Calculated properties

Within r2SCAN with hybrid band edges, amorphous Ba$_{0.5}$Si$_{0.5}$O$_{0.91}$N$_{0.39}$ deposited on GaN (remark: a learned potential made the glass; this method failed a lab check: barrier for electrons) is found to have a conduction band discontinuity (Ba$_{0.5}$Si$_{0.5}$O$_{0.91}$N$_{0.39}$ relative to GaN) of 1.686 eV.
the orthorhombic IrGe(001)/monoclinic InGa$_{3}$N$_{4}$(010) [wurtzite (11-20)] contact was studied in r2SCAN+rVV10 with HSE06 band edges (remark: this method failed a lab check: a barrier's change between two metals on one substrate), where its electron Schottky barrier equals 0.64 eV and its hole Schottky barrier equals 1.55 eV.